Calculated properties

Calculations on CePdSb in P63/mmc, no. 194 with DFT (PBEsol) yield a DOS within ~0.2 eV of EF of 2.888 states/eV per atom, a spin polarization P close to the Fermi level of 91.16 %, a Voigt–Reuss–Hill shear modulus of 32.76 GPa, a Young's modulus (Voigt–Reuss–Hill average) of 87.11 GPa, a C11 of 163.9 GPa and a C12 of 104.8 GPa.